Simulation summary

We ran r2SCAN on a Pb-for-Na substitution in Au1 Na2 O2 Rb1 in Pnnm (1/16 substitution) and found that its cell length a is 5.655 Å, its unit-cell parameter b is 10.15 Å, its c-axis length is 4.016 Å, its mean dopant–neighbour distance over the 3 closest atoms is 2.436 Å and its ΔV/V (per-atom volumes) is 2.281 %.

When a P-for-Te substitution in Te1 Y5 in P4/mmm (1/4 substitution) is calculated with r2SCAN, the cell length a is 3.835 Å, the c-axis length is 12.41 Å, the mean dopant–neighbour distance over the 8 closest atoms is 3.107 Å and the ΔV/V (per-atom volumes) is -1.729 %.

We ran HSE06 on a Po-for-Te substitution in a sheet of Se2 Te1 (1/12 substitution) (remark: doubtful: the cells may differ in a second way, such as a distortion that only some of them made, so their differences needn't come from the stated change) and found that its cell length a is 4.050 Å, its unit-cell parameter b is 5.252 Å, its thickness excluding van der Waals radii is 1.992 Å and its relative variation of the area per atom is 5.474 %.

We ran r2SCAN+D3(BJ) on Te6 V2 Zr1 in C2/m and found that its cell length a is 14.69 Å, its unit-cell parameter b is 3.744 Å, its c-axis length is 9.335 Å, its mass density is 6.477 g cm⁻³, its avg. NN distance rNN is 2.742 Å and its β (conventional cell) is 106.8 °.

We ran r2SCAN on a Cd-for-Zn substitution in ordered Mg₀.₅Hg₀.₂₅Zn₀.₂₅Te in P4̄m2 (1/4 substitution) and found that its cell length a is 4.569 Å, its c-axis length is 12.77 Å, its mean dopant–neighbour distance over the 4 closest atoms is 2.845 Å and its ΔV/V (per-atom volumes) is 1.230 %.

We ran r2SCAN on a Se-for-O substitution (next to 1 Nb and 2 Ru) in Nb1 O4 Ru1 in P4̄2₁m (1/16 substitution) and found that its cell length a is 4.839 Å, its c-axis length is 5.996 Å, its mean dopant–neighbour distance over the 3 closest atoms is 2.332 Å and its ΔV/V (per-atom volumes) is 5.586 %.

When Ga1 La1 Pd4 in Cmmm is calculated with r2SCAN, the cell length a is 5.605 Å, the unit-cell parameter b is 8.745 Å and the c-axis length is 4.442 Å.

When Sb1 Se4 Ti1 in C2/m is calculated with r2SCAN+D3(BJ), the cell length a is 13.76 Å, the unit-cell parameter b is 3.690 Å, the c-axis length is 6.600 Å, the mass density is 5.479 g cm⁻³, the avg. NN distance rNN is 2.601 Å and the β (conventional cell) is 118.6 °.